Simulation summary

Compound  Symmetry  Case  Method  Result
InMoN2  P3m1, No. 156  spin-orbit: if heavy  isotropic Eliashberg theory in r2SCAN  Tc from the isotropic Eliashberg equations using r2SCAN with any SOC correction applied 6.9 K
LiNi2H4  Cmcm, No. 63  spin-orbit: if heavy  isotropic Eliashberg theory in r2SCAN  Tc from the isotropic Eliashberg equations using r2SCAN with any SOC correction applied 0.0 K
Nb5TlPb2Te2  P4/mmm, No. 123  spin-orbit: if heavy  Eliashberg theory (on r2SCAN's linear response, with PBEsol's spin-orbit correction)  Tc from the isotropic Eliashberg equations using r2SCAN with any SOC correction applied 9.4 K; anisotropic Migdal–Eliashberg critical temperature Tc (r²SCAN, SOC-corrected where applicable) 11.2 K; electron-phonon mass enhancement parameter λ 1.44; r2SCAN logarithmically averaged phonon energy ħω_log, with the spin-orbit coupling correction if any 6.6 meV; linear specific heat coefficient γel (r2SCAN, incl. any SOC correction) 51.73 mJ/(mol K²); defect-free London length λL calculated with r2SCAN, including the spin-orbit correction if any 87 nm
Y2InThN2  P63/mmc, No. 194  spin-orbit: if heavy  Eliashberg theory (on r2SCAN's linear response, with PBEsol's spin-orbit correction)  Tc from the isotropic Eliashberg equations using r2SCAN with any SOC correction applied 0.0 K; anisotropic Migdal–Eliashberg critical temperature Tc (r²SCAN, SOC-corrected where applicable) 0.2 K; EPC constant λ (r2SCAN, SOC-corrected where applicable) 0.36; r2SCAN logarithmically averaged phonon energy ħω_log, with the spin-orbit coupling correction if any 14.6 meV; linear specific heat coefficient γel (r2SCAN, incl. any SOC correction) 4.97 mJ/(mol K²); λ × mean-squared phonon energy from r2SCAN (SOC correction included, if any) 212 meV²
Fe4RuSi5  Pmma, No. 51  spin-orbit: if heavy  isotropic Eliashberg theory in r2SCAN  Tc from the isotropic Eliashberg equations using r2SCAN with any SOC correction applied 0.0 K
MoTc2Si  P4/mmm, No. 123  spin-orbit: if heavy  isotropic Eliashberg theory in r2SCAN  Tc from the isotropic Eliashberg equations using r2SCAN with any SOC correction applied 1.0 K
Li3Nb7Pd2  P4/mmm  spin-orbit: if heavy  isotropic Eliashberg theory in r2SCAN  Tc from the isotropic Eliashberg equations using r2SCAN with any SOC correction applied 6.3 K
BaAlGe3  I4mm, No. 107  spin-orbit: if heavy  isotropic Eliashberg theory in r2SCAN  Tc from the isotropic Eliashberg equations using r2SCAN with any SOC correction applied 1.7 K
BaCuGe  P63/mmc, No. 194  spin-orbit: if heavy  isotropic Eliashberg theory in r2SCAN  Tc from the isotropic Eliashberg equations using r2SCAN with any SOC correction applied 0.5 K
Cu4Ge  I4/m, No. 87  -  isotropic Eliashberg theory in r2SCAN  Tc from the isotropic Eliashberg equations using r2SCAN with any SOC correction applied 0.0 K
TaWB2  I41md, No. 109  spin-orbit: if heavy  Eliashberg theory (on r2SCAN's linear response, with PBEsol's spin-orbit correction)  Tc from the isotropic Eliashberg equations using r2SCAN with any SOC correction applied 1.4 K; anisotropic Migdal–Eliashberg critical temperature Tc (r²SCAN, SOC-corrected where applicable) 1.4 K; electron-phonon mass enhancement parameter λ 0.47; logarithmic average phonon frequency ω_log 26.9 meV; linear specific heat coefficient γel (r2SCAN, incl. any SOC correction) 4.26 mJ/(mol K²); defect-free London length λL calculated with r2SCAN, including the spin-orbit correction if any 47 nm
Ru2BeSi  Fm-3m, No. 225  spin-orbit: if heavy  isotropic Eliashberg theory in r2SCAN  Tc from the isotropic Eliashberg equations using r2SCAN with any SOC correction applied 0.9 K
HfNbV3Mo  R3m  spin-orbit: if heavy  Eliashberg theory (on r2SCAN's linear response, with PBEsol's spin-orbit correction)  Tc from the isotropic Eliashberg equations using r2SCAN with any SOC correction applied 6.3 K; anisotropic Migdal–Eliashberg critical temperature Tc (r²SCAN, SOC-corrected where applicable) 7.5 K; electron-phonon mass enhancement parameter λ 0.74; r2SCAN logarithmically averaged phonon energy ħω_log, with the spin-orbit coupling correction if any 18.7 meV; linear specific heat coefficient γel (r2SCAN, incl. any SOC correction) 41.02 mJ/(mol K²); defect-free London length λL calculated with r2SCAN, including the spin-orbit correction if any 81 nm
Mg2ZrN2  P-3m1, No. 164  -  isotropic Eliashberg theory in r2SCAN  Tc from the isotropic Eliashberg equations using r2SCAN with any SOC correction applied 0.1 K
Ba2LaHg2Zn  P4/mmm  spin-orbit: if heavy  Eliashberg theory (on r2SCAN's linear response, with PBEsol's spin-orbit correction)  Tc from the isotropic Eliashberg equations using r2SCAN with any SOC correction applied 0.4 K; anisotropic Migdal–Eliashberg critical temperature Tc (r²SCAN, SOC-corrected where applicable) 0.4 K; EPC constant λ (r2SCAN, SOC-corrected where applicable) 0.49; r2SCAN logarithmically averaged phonon energy ħω_log, with the spin-orbit coupling correction if any 6.6 meV; linear specific heat coefficient γel (r2SCAN, incl. any SOC correction) 12.67 mJ/(mol K²); defect-free London length λL calculated with r2SCAN, including the spin-orbit correction if any 61 nm
Y3Al5Si  P-62m  spin-orbit: if heavy  isotropic Eliashberg theory in r2SCAN  Tc from the isotropic Eliashberg equations using r2SCAN with any SOC correction applied 0.0 K